(001) Pt4AuSn surface (space group P2_1/m), 6.9 Å thin film; DFT (PBEsol); work function φ 5.21 eV
(10-10) Sc3Ru2PdIn3 surface (space group P-62m), 13.2 Å thin film; MS-PBEl; work function φ 3.71 eV
Sr2Ga3 (space group Fdd2), Ge_Ga center (10-fold site), 1 of 18 replaced; r2SCAN meta-GGA; electronic density of states near the Fermi level (within about 0.4 eV) 0.455 states/eV per atom
ordered Al0.6Ga0.4P (space group Imm2); r2SCAN meta-GGA; atomic volume 20.4 A^3/atom
TaTiSi (space group P4/mbm); r2SCAN meta-GGA; single-crystal elastic constant C33 349.3 GPa; single-crystal elastic constant C44 158.7 GPa; Poisson's ratio (Voigt–Reuss–Hill average) 0.213; longitudinal sound speed in the polycrystalline material 6.353 km/s; transverse sound velocity vt of the polycrystalline aggregate 3.835 km/s; Debye temperature ΘD from the average sound velocity 504.5 K
Zr2Ta3C5 (space group I4/mmm), neutral Ta vacancy (site 2 of 2), 50-atom cell; r2SCAN meta-GGA; mean outward NN displacement Δr around the defect 0.063 Å; maximum host-atom displacement 0.167 Å
MgVO3 (space group Cmcm); r2SCAN meta-GGA; lattice constant a 5.247 Å; b 10.11 Å; c lattice constant 5.225 Å
TaNbMoMn (space group P4mm); r2SCAN+rVV10; heat of formation -0.08 eV atom⁻¹